r²SCAN predicts that RbUN2F [P4/mmm, No. 123] (face: (0 0 1)) has a contribution of {001} to the surface area of the equilibrium crystal shape (ECS) of 16 %.